- monoclinic HfO2 in P21/c, interstitial Ti, in its lowest form at each charge: DD-r2SCAN (remark: not checked against measurements) relaxation volume (charge +4, Fermi level at the valence band top) 11.0 Å³, relaxation volume (charge +4, Fermi level at the conduction band bottom) 16.0 Å³, slope of the formation energy with tensile biaxial strain in the (001) plane (charge +4, Fermi level at the valence band top) -183 meV/%, slope of the formation energy with tensile strain under uniaxial stress along [100] (charge +4, Fermi level at the valence band top) 27 meV/%
- zinc-blende SiC, Vac_C–Vac_Si pair, in its lowest form at each charge: DD-r2SCAN (remark: not checked against measurements) relaxation volume (charge +1, Fermi level at the valence band top) 0.5 Å³, relaxation volume (charge +1, Fermi level at the conduction band bottom) 0.2 Å³, slope of the formation energy with tensile biaxial strain in the (001) plane (charge +1, Fermi level at the valence band top, minimum over orientations) -25 meV/%, slope of the formation energy with tensile biaxial strain in the (001) plane (charge +1, Fermi level at the valence band top, maximum over orientations) -1 meV/%, slope of the formation energy with tensile strain under uniaxial stress along [110] (charge +1, Fermi level at the valence band top, minimum over orientations) -37 meV/%, slope of the formation energy with tensile strain under uniaxial stress along [110] (charge +1, Fermi level at the valence band top, maximum over orientations) 35 meV/%